First-principles data

- MgGa2SnN4 (space group Pmn21): a calculation of effective masses (r²SCAN on HSE06's structure, without spin-orbit coupling) conduction-band density of states effective mass 0.18 mₑ, hole DOS mass 2.04 mₑ, direction-averaged hole mass 1.53 mₑ, smallest splitting between the lowest and next conduction bands near the conduction band minimum 2.41 eV, electron effective mass in the lightest direction 0.18 mₑ, effective electron mass mn* in the direction of largest mass 0.19 mₑ
- monoclinic SnSc₂Te₄ (space group C2/m, No. 12): HSE06 average volume per atom 32.3 Å³ per atom
- orthorhombic Bi₂GeO₅ (space group Cmc2₁, No. 36): r²SCAN+rVV10 magnetic moment per atom 0.00 μB/atom
- (001)-oriented orthorhombic Ba₃BP₃O₁₂ surface (space group Ibca, No. 73): r²SCAN E_surf 0.34 J/m2
- Mg2Pd6P (space group Immm): r²SCAN magnetic moment per atom 0.00 μB/atom
- tetragonal Mg₃CuO₄ (space group I4/mcm, No. 140): r²SCAN compression modulus 166 GPa
- trigonal BiSbTe₂ (space group P3m1, No. 156): r²SCAN width of the hyperbolic energy window 0.00 eV, chroma C* 2, CIELAB lightness 86, CIE a* -2, colour coordinate b* 1, solar absorption efficiency of a flat surface 39 %
- cubic Sc₂MgO₄ (space group Fd3̄m, No. 227): r²SCAN+rVV10 D_calc 3.56 g/cm3, signed distance to the hull of all other phases (positive above) 51 meV per atom, cohesive energy of the solid 6.70 eV atom⁻¹
- monoclinic Y₂RaF₈ (space group C2/m, No. 12): DD-RSH-CAM with spin-orbit coupling calculated Eg 12.84 eV
- tetragonal ordered BeSe₀.₅S₀.₅ (space group P4̄m2, No. 115): a thermal average over PBEsol's bands (fitted to HSE06's, with spin-orbit coupling) hole conductivity effective mass (HSE06 bands) 0.620 mₑ
- tetragonal In₃AgSb₂Te₂ (space group P4̄m2, No. 115): r²SCAN+rVV10 shear modulus 17 GPa, Young's modulus 46 GPa
- trigonal SnPbTeO₆ (space group P3̄1c, No. 163): r²SCAN E_f -1.43 eV atom⁻¹
- trigonal Mn₂CuO₆ (space group P3̄1m, No. 162): r²SCAN compression modulus 186 GPa
- orthorhombic Pd₄YLa (space group Cmcm, No. 63): r²SCAN intrinsic (phonon-limited) resistivity along the easy transport direction at room temperature 15.82 micro-ohm cm
- (112̄6)-oriented rhombohedral BiHoS₃ surface (space group R3c, No. 161): r²SCAN E_surf 0.58 J/m2
- monoclinic ZrAgRbS₃ (space group P2₁/m, No. 11): AMSET (on HSE06's bands) μn (photodiode) 13.1 cm² V⁻¹ s⁻¹, μp in the photodiode 10.4 cm² V⁻¹ s⁻¹
- trigonal SnAl₂Ga₃Nd₃O₁₄ (space group P321, No. 150): r²SCAN D_calc 5.87 g/cm3, signed distance to the hull of all other phases (positive above) 30 meV per atom
- calcite-type gallium borate: HSE06 with spin-orbit coupling where it matters, at 300 K hole density-of-states effective mass (HSE06) 6.77 mₑ
- (112̄1)-oriented trigonal ordered Mg₀.₈Cd₀.₂Se surface (space group P3m1, No. 156): r²SCAN (remark: may be polar) E_surf 0.53 J/m2
- monoclinic Nb₂ZrZnO₈ (space group C2/c, No. 15): HSE06 (remark: without LO-TO splitting) ω_max(Γ) 849 cm⁻¹
- monoclinic GaNiLa₃ (space group C2/m, No. 12): r²SCAN E_f -0.38 eV atom⁻¹
- monoclinic ZnNi₂O₅ (space group C2/m, No. 12): r²SCAN (remark: the magnetic order is undecided) magnetic moment per atom 0.25 μB/atom
- tetragonal AlCd₂AgS₄ (space group I4̄2m, No. 121): HSE06 calculated Eg 2.51 eV
- CoNiCuGe2 (space group Pmma): r²SCAN percentage of the positive CTE contribution offset by negative-Grüneisen modes at room temperature (r2SCAN) 0.00 %, orientationally averaged coefficient of linear thermal expansion αL at room temperature from fully quasiharmonic r²SCAN calculations 13.6 10⁻⁶/K, tensile modulus × squared mean CLTE (300 K, r2SCAN) 32.9 J/(m³ K²)
- monoclinic Hg₄GeS₆ (space group Cc, No. 9): r²SCAN D_calc 6.64 g/cm3, signed distance to the hull of all other phases (positive above) 23 meV per atom, cohesive energy of the solid 2.38 eV atom⁻¹; vs experiment: density = 6.9 g/cm³ (low-temperature monoclinic)
- hexagonal PdLaSiH (space group P6̄m2, No. 187): r²SCAN E_f -0.74 eV atom⁻¹
- monoclinic Ti₅O (space group C2/m, No. 12): r²SCAN magnetic moment per atom 0.00 μB/atom
- tetragonal BeHgTe₂ (space group I4̄2d, No. 122): HSEsol static εr 12.8
- MgMn2Rh2O8 (space group Imm2), start: r²SCAN: spin-polarised G0W0 from r²SCAN (with PBEsol+U's spin-orbit coupling added) G0W0 quasiparticle band gap including spin-orbit coupling (r2SCAN starting point) 2.01 eV, CBM exchange splitting Δex (G₀W₀/r²SCAN + SOC) 0.00 eV, spin-orbit-corrected offset of the lowest empty d level above EC in single-shot GW starting from r2SCAN 0.00 eV
- triclinic CrTiO₈S (space group P1, No. 1): r²SCAN+U magnetic moment per atom 0.00 μB/atom
- LaBiO3 (space group R3c), temperature: 300: HSE06 c-axis κl at room temperature obtained by solving the BTE at the HSE06 level 2.34 W m-1 K-1
- orthorhombic Ti₈BiO₇ (space group Cmmm, No. 65): r²SCAN (remark: the magnetic order is undecided) magnetic moment per atom 0.00 μB/atom